## tetragonal Na2MgH4 (I4/mmm)
RPA@r2SCAN results
remark: doubtful: it includes the strain energy of another functional's geometry
energy of formation: -0.3 eV/atom

## C4H10Te (P1)
rVV10 results
calculated smallest direct gap: 2.521 eV